Computed values

Pt (platinum) [No. 225], (001) surface, 3.9 Å thick layer / r2SCAN+SOC / surface formation energy 2.08 J m⁻² [experiment: Pt (Fm-3m): mean surface energy 2.28 J/m² (at the melting point)]
ordered RuP₀.₅As₀.₅(100) [No. 31], 6.4 Å thick layer / PET-MAD-S 1.6 (machine-learned potential) / surface formation energy 1.55 J m⁻²
orthorhombic tridymite (SiO2) [C2221], (110) surface, 4.4 Å film / BKS (force field) / surface formation energy 1.39 J m⁻² [experiment: SiO2 (amorphous): mean surface energy 0.26 J/m² (siloxane (Si-O-Si) surface)]
marcasite-type iron diphosphide(010) [No. 58], 11.3 Å thick layer / PBE (remark: doubtful) / surface formation energy 1.69 J m⁻²